Calculated properties

At the r²SCAN level, Cr3LiNaO7 in Pm shows a net magnetization of 0.50 Bohr magnetons per atom. According to LDA, In2PSb in P3m1 ((0001)-plane biaxial strain: -0.5%) has an a of 4.308 Å, a lattice parameter c of 7.181 Å, a volumetric mass density of 5.501 g/cm³, an average nearest-neighbor distance ⟨d_NN⟩ of 2.595 Å, a d_min(Sb–first shell) of 2.723 Å and a first-shell Sb bond distance (max.) of 2.795 Å. At the GGA-PBEsol level, Sn2GeSiO8 in I-4 shows an a of 4.757 Å, a lattice parameter c of 10.70 Å, a volumetric mass density of 6.395 g/cm³, an average nearest-neighbor distance ⟨d_NN⟩ of 1.787 Å, a d_min(Sn–first shell) of 2.066 Å and a first-shell Sn bond distance (max.) of 2.260 Å. According to PBE0, GaYSb2 in P3m1 has a theoretical energy band gap of 1.22 eV.